Relaxed structures from a DFT study of Ti(C6H6) adsorbed on Si/Ti-terminated Ti5Si3(0001)

They can include metastable forms and reference structures, such as a clean host or a free molecule. Learned potentials proposed many of the starting structures, and made any amorphous part.

A slab (C6H6Si36Ti55, net moment 3.6 μB), relaxed in rev-vdW-DF2 with the first 48 atoms held:
103
Lattice="12.894 0 0 -6.447 11.1665 0 0 0 25" pbc="T T F"
Si 6.447 0.807 6
Si 2.525 1.458 6
Si 10.369 1.458 6
Ti 0 1.858 6
Ti 4.838 2.793 6
Ti 8.056 2.793 6
Si 0 4.529 6
Si 3.922 5.18 6
Si 8.972 5.18 6
Ti 6.447 5.58 6
Ti -1.609 6.515 6
Ti 1.609 6.515 6
Si 6.447 8.251 6
Si -2.525 8.902 6
Si 2.525 8.902 6
Ti 0 9.303 6
Ti -4.838 10.237 6
Ti 4.838 10.237 6
Ti 4.298 0 7.276
Ti 8.596 0 7.276
Ti -2.149 3.722 7.276
Ti 2.149 3.722 7.276
Ti -4.298 7.444 7.276
Ti 4.298 7.444 7.276
Ti 1.609 0.929 8.552
Ti 11.285 0.929 8.552
Ti 6.447 1.864 8.552
Si 3.922 2.264 8.552
Si 8.972 2.264 8.552
Si 0 2.915 8.552
Ti 4.838 4.651 8.552
Ti 8.056 4.651 8.552
Ti 0 5.586 8.552
Si -2.525 5.987 8.552
Si 2.525 5.987 8.552
Si 6.447 6.637 8.552
Ti -1.609 8.373 8.552
Ti 1.609 8.373 8.552
Ti 6.447 9.308 8.552
Si -3.922 9.709 8.552
Si 3.922 9.709 8.552
Si 0 10.36 8.552
Ti 4.298 0 9.829
Ti 8.596 0 9.829
Ti -2.149 3.722 9.829
Ti 2.149 3.722 9.829
Ti -4.298 7.444 9.829
Ti 4.298 7.444 9.829
Ti 8.017 2.792 11.042
Ti 6.443 5.525 11.008
Si -2.521 8.917 11.048
Si 2.558 1.47 11.128
Si 10.327 1.481 11.116
Ti -0.004 1.828 11.089
Ti 4.861 2.805 11.051
Si 0.005 4.501 11.081
Si 3.882 5.196 11.139
Si 9 5.174 11.107
Ti -1.585 6.521 11.106
Ti 1.57 6.539 11.08
Si 6.436 8.198 11.135
Si 2.54 8.921 11.072
Ti 0.004 9.274 11.076
Ti -4.853 10.236 11.128
Ti 4.858 10.254 11.092
Si 6.432 0.762 11.164
Ti -4.236 7.471 12.401
Ti -2.101 3.737 12.526
Ti 2.114 3.737 12.544
Ti 4.214 7.482 12.511
Ti 2.149 11.127 12.542
Ti -2.205 11.083 12.569
Si 6.434 6.705 13.402
Ti 1.593 0.896 13.496
Ti 11.299 0.917 13.478
Ti 6.462 2.005 13.547
Si 9.008 2.254 13.544
Ti 7.993 4.666 13.544
Ti 0.008 5.577 13.473
Ti -1.614 8.365 13.461
Ti 1.598 8.375 13.461
Ti 6.426 9.312 13.511
Si 3.912 2.242 13.565
Ti 4.943 4.609 13.568
Si 0.008 2.866 13.716
Si -2.518 5.976 13.702
Si 2.503 5.994 13.673
Si 3.939 9.728 13.731
Si -0.016 10.367 13.658
Si -3.977 9.651 13.873
Ti 8.381 7.07 14.946
C 6.565 4.034 15.315
H 6.617 2.958 15.637
C 5.313 4.678 15.775
C 7.826 4.809 15.77
H 4.405 4.061 15.859
H 8.69 4.158 15.963
C 5.291 5.959 16.325
H 4.322 6.422 16.53
C 7.7 5.932 16.674
C 6.467 6.621 16.751
H 6.373 7.529 17.35
H 8.51 6.153 17.385

A slab (C6H6Si36Ti55, net moment 1.7 μB), relaxed in rev-vdW-DF2 with the first 48 atoms held:
103
Lattice="12.894 0 0 -6.447 11.1665 0 0 0 25" pbc="T T F"
Si 6.447 0.807 6
Si 2.525 1.458 6
Si 10.369 1.458 6
Ti 0 1.858 6
Ti 4.838 2.793 6
Ti 8.056 2.793 6
Si 0 4.529 6
Si 3.922 5.18 6
Si 8.972 5.18 6
Ti 6.447 5.58 6
Ti -1.609 6.515 6
Ti 1.609 6.515 6
Si 6.447 8.251 6
Si -2.525 8.902 6
Si 2.525 8.902 6
Ti 0 9.303 6
Ti -4.838 10.237 6
Ti 4.838 10.237 6
Ti 4.298 0 7.276
Ti 8.596 0 7.276
Ti -2.149 3.722 7.276
Ti 2.149 3.722 7.276
Ti -4.298 7.444 7.276
Ti 4.298 7.444 7.276
Ti 1.609 0.929 8.552
Ti 11.285 0.929 8.552
Ti 6.447 1.864 8.552
Si 3.922 2.264 8.552
Si 8.972 2.264 8.552
Si 0 2.915 8.552
Ti 4.838 4.651 8.552
Ti 8.056 4.651 8.552
Ti 0 5.586 8.552
Si -2.525 5.987 8.552
Si 2.525 5.987 8.552
Si 6.447 6.637 8.552
Ti -1.609 8.373 8.552
Ti 1.609 8.373 8.552
Ti 6.447 9.308 8.552
Si -3.922 9.709 8.552
Si 3.922 9.709 8.552
Si 0 10.36 8.552
Ti 4.298 0 9.829
Ti 8.596 0 9.829
Ti -2.149 3.722 9.829
Ti 2.149 3.722 9.829
Ti -4.298 7.444 9.829
Ti 4.298 7.444 9.829
Si 6.45 0.766 11.099
Si 2.558 1.481 11.1
Si 10.339 1.473 11.096
Ti 0.001 1.827 11.084
Ti 4.872 2.801 11.086
Ti 8.029 2.808 11.084
Si 0.002 4.496 11.096
Si 3.895 5.176 11.079
Si 8.999 5.198 11.096
Ti 6.446 5.562 11.106
Ti -1.583 6.532 11.084
Ti 1.593 6.526 11.104
Si 6.464 8.231 11.08
Si -2.562 8.92 11.099
Si 2.534 8.927 11.079
Ti -0.011 9.269 11.086
Ti 4.854 10.246 11.105
Ti -4.862 10.264 11.085
Ti 4.298 7.444 12.371
Ti 4.299 0.001 12.546
Ti -2.149 3.723 12.544
Ti 2.149 3.732 12.547
Ti 8.587 7.439 12.547
Ti 2.157 11.161 12.547
Ti 1.624 0.941 13.475
Ti 11.294 0.927 13.46
Ti 6.451 1.845 13.474
Ti 8.053 4.645 13.46
Ti 4.817 4.676 13.479
Ti -0.003 5.592 13.46
Ti -1.628 8.38 13.474
Ti 1.639 8.378 13.478
Ti 6.436 9.281 13.478
Si 3.954 2.289 13.678
Si 8.944 2.28 13.678
Si 0.001 2.883 13.678
Si -2.497 6.004 13.679
Si 2.515 6.006 13.718
Si 6.435 6.62 13.719
Si -3.958 9.723 13.676
Si 3.943 9.707 13.72
Si 0.006 10.321 13.678
Ti 4.297 7.444 15.004
H 4.885 5.004 16.903
H 2.485 5.715 16.892
C 4.628 6.064 16.905
C 3.273 6.466 16.906
H 6.699 6.737 16.889
C 5.654 7.044 16.904
C 2.937 7.844 16.907
H 1.891 8.151 16.907
C 5.324 8.419 16.907
C 3.963 8.817 16.907
H 6.114 9.172 16.906
H 3.707 9.876 16.893

A slab (C6H6Si36Ti55, net moment 1.7 μB), relaxed in rev-vdW-DF2 with the first 48 atoms held:
103
Lattice="12.894 0 0 -6.447 11.1665 0 0 0 25" pbc="T T F"
Si 6.447 0.807 6
Si 2.525 1.458 6
Si 10.369 1.458 6
Ti 0 1.858 6
Ti 4.838 2.793 6
Ti 8.056 2.793 6
Si 0 4.529 6
Si 3.922 5.18 6
Si 8.972 5.18 6
Ti 6.447 5.58 6
Ti -1.609 6.515 6
Ti 1.609 6.515 6
Si 6.447 8.251 6
Si -2.525 8.902 6
Si 2.525 8.902 6
Ti 0 9.303 6
Ti -4.838 10.237 6
Ti 4.838 10.237 6
Ti 4.298 0 7.276
Ti 8.596 0 7.276
Ti -2.149 3.722 7.276
Ti 2.149 3.722 7.276
Ti -4.298 7.444 7.276
Ti 4.298 7.444 7.276
Ti 1.609 0.929 8.552
Ti 11.285 0.929 8.552
Ti 6.447 1.864 8.552
Si 3.922 2.264 8.552
Si 8.972 2.264 8.552
Si 0 2.915 8.552
Ti 4.838 4.651 8.552
Ti 8.056 4.651 8.552
Ti 0 5.586 8.552
Si -2.525 5.987 8.552
Si 2.525 5.987 8.552
Si 6.447 6.637 8.552
Ti -1.609 8.373 8.552
Ti 1.609 8.373 8.552
Ti 6.447 9.308 8.552
Si -3.922 9.709 8.552
Si 3.922 9.709 8.552
Si 0 10.36 8.552
Ti 4.298 0 9.829
Ti 8.596 0 9.829
Ti -2.149 3.722 9.829
Ti 2.149 3.722 9.829
Ti -4.298 7.444 9.829
Ti 4.298 7.444 9.829
Si 6.45 0.766 11.099
Si 2.559 1.481 11.1
Si 10.339 1.473 11.096
Ti 0.001 1.827 11.083
Ti 4.872 2.8 11.085
Ti 8.029 2.808 11.084
Si 0.002 4.496 11.096
Si 3.895 5.176 11.079
Si 9 5.198 11.096
Ti 6.446 5.561 11.106
Ti -1.583 6.532 11.084
Ti 1.593 6.526 11.105
Si 6.464 8.23 11.08
Si -2.562 8.92 11.099
Si 2.534 8.927 11.079
Ti -0.011 9.269 11.085
Ti 4.855 10.246 11.105
Ti -4.862 10.264 11.085
Ti 4.298 7.444 12.37
Ti 4.299 0.001 12.545
Ti -2.149 3.723 12.544
Ti 2.149 3.732 12.547
Ti 8.588 7.439 12.547
Ti 2.157 11.162 12.547
Ti 1.623 0.941 13.475
Ti 11.295 0.925 13.459
Ti 6.451 1.845 13.474
Ti 8.052 4.645 13.46
Ti 4.818 4.676 13.478
Ti -0.002 5.593 13.46
Ti -1.627 8.38 13.474
Ti 1.64 8.378 13.477
Ti 6.436 9.281 13.478
Si 3.954 2.29 13.677
Si 8.944 2.28 13.678
Si 0.001 2.883 13.677
Si -2.496 6.004 13.68
Si 2.516 6.005 13.719
Si 6.436 6.621 13.718
Si -3.958 9.723 13.675
Si 3.942 9.707 13.719
Si 0.006 10.32 13.677
Ti 4.298 7.444 15.003
H 5.493 5.24 16.907
H 2.99 5.307 16.892
C 3.559 6.236 16.905
C 4.972 6.198 16.908
C 5.713 7.409 16.905
H 6.802 7.38 16.892
H 1.792 7.511 16.907
C 2.882 7.483 16.908
C 3.621 8.688 16.905
C 5.04 8.651 16.908
H 3.102 9.645 16.891
H 5.609 9.581 16.908

A slab (C6H6Si36Ti55, net moment 3.8 μB), relaxed in rev-vdW-DF2 with the first 48 atoms held:
103
Lattice="12.894 0 0 -6.447 11.1665 0 0 0 25" pbc="T T F"
Si 6.447 0.807 6
Si 2.525 1.458 6
Si 10.369 1.458 6
Ti 0 1.858 6
Ti 4.838 2.793 6
Ti 8.056 2.793 6
Si 0 4.529 6
Si 3.922 5.18 6
Si 8.972 5.18 6
Ti 6.447 5.58 6
Ti -1.609 6.515 6
Ti 1.609 6.515 6
Si 6.447 8.251 6
Si -2.525 8.902 6
Si 2.525 8.902 6
Ti 0 9.303 6
Ti -4.838 10.237 6
Ti 4.838 10.237 6
Ti 4.298 0 7.276
Ti 8.596 0 7.276
Ti -2.149 3.722 7.276
Ti 2.149 3.722 7.276
Ti -4.298 7.444 7.276
Ti 4.298 7.444 7.276
Ti 1.609 0.929 8.552
Ti 11.285 0.929 8.552
Ti 6.447 1.864 8.552
Si 3.922 2.264 8.552
Si 8.972 2.264 8.552
Si 0 2.915 8.552
Ti 4.838 4.651 8.552
Ti 8.056 4.651 8.552
Ti 0 5.586 8.552
Si -2.525 5.987 8.552
Si 2.525 5.987 8.552
Si 6.447 6.637 8.552
Ti -1.609 8.373 8.552
Ti 1.609 8.373 8.552
Ti 6.447 9.308 8.552
Si -3.922 9.709 8.552
Si 3.922 9.709 8.552
Si 0 10.36 8.552
Ti 4.298 0 9.829
Ti 8.596 0 9.829
Ti -2.149 3.722 9.829
Ti 2.149 3.722 9.829
Ti -4.298 7.444 9.829
Ti 4.298 7.444 9.829
Ti 0.004 1.816 11.024
Si 8.961 5.201 11.044
Ti -4.86 10.246 11.035
Si 6.441 0.791 11.072
Si 2.555 1.468 11.146
Si 10.337 1.456 11.127
Ti 4.86 2.821 11.083
Ti 8.025 2.811 11.089
Si 0.012 4.482 11.119
Si 3.891 5.207 11.092
Ti 6.432 5.553 11.082
Ti -1.596 6.516 11.127
Ti 1.58 6.539 11.08
Si 6.457 8.21 11.122
Si -2.559 8.92 11.137
Si 2.575 8.934 11.131
Ti 0.003 9.279 11.092
Ti 4.887 10.251 11.063
Ti 10.683 3.761 12.373
Ti 4.351 0.034 12.543
Ti 8.533 0.03 12.529
Ti 2.202 3.734 12.522
Ti 4.316 7.441 12.554
Ti 8.629 7.367 12.557
Ti 6.432 1.88 13.461
Si -0.006 2.96 13.46
Ti 4.832 4.662 13.471
Ti 8.069 4.661 13.465
Ti 0.014 5.586 13.486
Ti -1.572 8.34 13.494
Ti 1.588 8.359 13.471
Ti 6.484 9.431 13.467
Si -3.869 9.683 13.521
Ti 1.471 0.852 13.59
Ti 11.263 0.949 13.628
Si 3.855 9.726 13.561
Si 3.936 2.278 13.689
Si 8.944 2.291 13.678
Si 2.512 6.002 13.687
Si 6.46 6.631 13.682
Si -0.003 10.317 13.731
Si -2.483 5.948 13.854
Ti -1.956 3.469 14.944
C 6.448 11.067 15.228
H 6.761 10.008 15.46
C 11.476 0.075 15.623
C 0.972 0.879 15.802
H 1.997 0.537 16.006
C 11.04 1.425 15.954
H 4.54 10.398 16.112
H 10.031 1.46 16.393
C 0.504 2.004 16.502
C -0.856 2.341 16.58
H 1.234 2.624 17.029
H -1.172 2.992 17.409

A slab (C6H6Si36Ti55, net moment 1.1 μB), relaxed in rev-vdW-DF2 with the first 48 atoms held:
103
Lattice="12.894 0 0 -6.447 11.1665 0 0 0 25" pbc="T T F"
Si 6.447 0.807 6
Si 2.525 1.458 6
Si 10.369 1.458 6
Ti 0 1.858 6
Ti 4.838 2.793 6
Ti 8.056 2.793 6
Si 0 4.529 6
Si 3.922 5.18 6
Si 8.972 5.18 6
Ti 6.447 5.58 6
Ti -1.609 6.515 6
Ti 1.609 6.515 6
Si 6.447 8.251 6
Si -2.525 8.902 6
Si 2.525 8.902 6
Ti 0 9.303 6
Ti -4.838 10.237 6
Ti 4.838 10.237 6
Ti 4.298 0 7.276
Ti 8.596 0 7.276
Ti -2.149 3.722 7.276
Ti 2.149 3.722 7.276
Ti -4.298 7.444 7.276
Ti 4.298 7.444 7.276
Ti 1.609 0.929 8.552
Ti 11.285 0.929 8.552
Ti 6.447 1.864 8.552
Si 3.922 2.264 8.552
Si 8.972 2.264 8.552
Si 0 2.915 8.552
Ti 4.838 4.651 8.552
Ti 8.056 4.651 8.552
Ti 0 5.586 8.552
Si -2.525 5.987 8.552
Si 2.525 5.987 8.552
Si 6.447 6.637 8.552
Ti -1.609 8.373 8.552
Ti 1.609 8.373 8.552
Ti 6.447 9.308 8.552
Si -3.922 9.709 8.552
Si 3.922 9.709 8.552
Si 0 10.36 8.552
Ti 4.298 0 9.829
Ti 8.596 0 9.829
Ti -2.149 3.722 9.829
Ti 2.149 3.722 9.829
Ti -4.298 7.444 9.829
Ti 4.298 7.444 9.829
Si 6.444 0.766 11.1
Si 2.554 1.473 11.096
Si 10.335 1.481 11.098
Ti -0.002 1.828 11.085
Ti 4.865 2.807 11.084
Ti 8.021 2.801 11.085
Si -0.002 4.496 11.095
Si 3.894 5.198 11.096
Si 8.999 5.175 11.08
Ti 6.448 5.561 11.106
Ti -1.593 6.526 11.106
Ti 1.583 6.532 11.084
Si 6.43 8.23 11.079
Si -2.535 8.928 11.079
Si 2.562 8.919 11.099
Ti 0.011 9.269 11.085
Ti -4.855 10.246 11.106
Ti 4.861 10.263 11.086
Ti -4.298 7.445 12.371
Ti 8.596 -0.001 12.545
Ti -2.148 3.732 12.547
Ti 2.148 3.721 12.544
Ti 4.307 7.44 12.547
Ti -2.159 11.161 12.547
Ti 1.605 0.929 13.46
Ti 11.268 0.942 13.474
Ti 6.444 1.844 13.475
Ti 4.844 4.645 13.459
Ti 8.077 4.676 13.478
Ti 0.003 5.593 13.46
Ti -1.642 8.379 13.477
Ti 1.627 8.38 13.474
Ti 6.458 9.277 13.476
Si 3.952 2.281 13.679
Si 8.941 2.289 13.676
Si -0.001 2.88 13.681
Si -2.516 6.005 13.718
Si 2.497 6.003 13.678
Si 6.459 6.621 13.719
Si -3.944 9.707 13.721
Si 3.96 9.724 13.677
Si -0.006 10.32 13.675
Ti -4.298 7.443 15.004
H 9.54 5.118 16.894
H 7.06 5.46 16.907
C 9.128 6.127 16.905
C 7.728 6.32 16.908
H -1.816 7.098 16.91
C -2.895 7.248 16.91
C 7.193 7.635 16.907
H 6.113 7.783 16.898
C -3.428 8.557 16.909
C -4.834 8.75 16.913
H -2.76 9.418 16.902
H -5.244 9.759 16.913
